When tetragonal BiLiGe2O6 in P4/mmm, tetragonal (P = 9 GPa) is calculated with DFT (PBE) (remark: without LO-TO splitting), the top zone-centre optical mode is 897 cm-1.